First-principles data

body-centered cubic elemental sodium was studied in SCAN, where its elastic stiffness constant C44 equals 6.4 GPa and its elastic stiffness constant C66 equals 6.4 GPa. In experiments on Na (Im-3m), the C44 is 4.19 GPa (cubic, single crystal, 299 K).